GaAlInB₅N₈ in Pm
functional: r2SCAN
volume: 8 Å³/atom

(110) thortveitite-type Mg₂As₂O₇ surface, 15.3 Å film
functional: SevenNet-0+D3(BJ) (machine-learned potential)
surface energy: 0.8 J/m2

BiPTa2O4S4 in Cm, sheet, 1 layer
functional: PBE+D3(BJ)
hole mass (harmonic mean over directions): 2.534 m_e

Bi₂Te₂S in R3m, 2D sheet, 1 layer
functional: PBE+D3(BJ)
cleavage energy: 0.5 J/m2

(001) Ni surface, 3.5 Å film
functional: PBEsol
magnetic moment: 0.7 μB/atom

(0001) alpha-quartz SiO₂ surface in P3₁21, 9.1 Å film
functional: PET-OMat-S (machine-learned potential)
surface energy: 2.2 J/m2
observed: SiO2 (quartz, P3121): mean surface energy = 0.78 J/m² (powder)

(110) YInN₂ surface in P4/mmm, 11.9 Å film
functional: PET-OMAD-S (machine-learned potential)
surface energy: 0.9 J/m2

(110) Cs₂NiF₆ surface in Fm3̄m, 6.2 Å film
functional: PBEsol
mean distance to the nearest neighbour: 2.060 Å
distance between the film's outermost nuclei: 5.301 Å
shortest distance between two atoms: 1.781 Å

HfMoN2 in P-6m2, (11-20) surface, 9.1 Å film
functional: r2SCAN
work function: 2.8 eV

ordered Cd₀.₁₂₅Zn₀.₈₇₅S in P3m1, neutral S vacancy (VS) (site 8 of 8), 48-atom cell
functional: PBE
calculated widest gap near the Fermi level: 1.359 eV
calculated gap between filled and empty levels: 1.359 eV

ordered Hg₀.₂₅Cd₀.₇₅S₀.₇₅Se₀.₂₅ in P3m1, neutral interstitial Cd (Cdᵢ), 32-atom cell, from the pure elements
functional: PBEsol
formation energy: 0.9 eV

Si₃H in P3̄m1, 2D sheet, 2 layers
functional: WC
electron effective mass: 0.21 m_e